orthorhombic BaSrSn (space group No. 62) by DFT (r2SCAN) -> mean electron mass 0.21 m_e